DFT-LDA predicts that the (010) surface of WIrO4 [Cmmm] (9.9 Å film) has a work function of 5.02 eV. vdW-DF-cx gives the (10-10) surface of hcp Ni [P63/mmc] (6.4 Å film) a work function of 4.85 eV. Measurements on Ni (Fm-3m) find a work function of 4.9 eV (photoelectric). DFT (PBE) gives the TiNbRu₂(110) surface [P4/mmm, tetragonal] (6.6 Å film) a work function of 4.50 eV. LAK gives the cubic magnesium germanide(311) surface (13.4 Å film) a work function of 3.83 eV.